First-principles data

- ScCdMgN in P2₁/m, #11, Pm order with 56% unlike pairs: HSE06 (remark: doubtful: it includes the strain energy of another functional's geometry) energy per atom referenced to the P2/m atomic arrangement 14.71 meV per atom
- LaCdSrBaTe₄ in Imma, #74, Imma order with 50% unlike pairs: PBEsol energy per atom referenced to the P2/m atomic arrangement 1.491 meV per atom
- PtZrS₄ in C2/m, #12: HSE03+SOC (remark: doubtful: it includes the strain energy of another functional's geometry) energy per atom referenced to the P2/m atomic arrangement -29.06 meV per atom
- Pb₂CaSrTe₄ in Imma, #74, Imma order with 46% unlike pairs: PET-OMat-S (machine-learned potential) energy per atom referenced to the P2/m atomic arrangement -0.013 meV per atom
- CaSrBa₂S₄ in Imma, #74: PBEsol energy per atom referenced to the P2/m atomic arrangement 0.106 meV per atom
- NbTaC₂ in Pm, #6: SCAN (remark: doubtful: it includes the strain energy of another functional's geometry) energy per atom referenced to the P2/m atomic arrangement 1.282 meV per atom
- Ba₄GeTeIBr in Imma, #74, Imma order with 50% unlike pairs: vdW-DF2 energy per atom referenced to the P2/m atomic arrangement 0.165 meV per atom
- TiHfTe₄ in C2/m, #12: HSE06+D3(BJ) (remark: doubtful: it includes the strain energy of another functional's geometry) energy per atom referenced to the P2/m atomic arrangement -1.322 meV per atom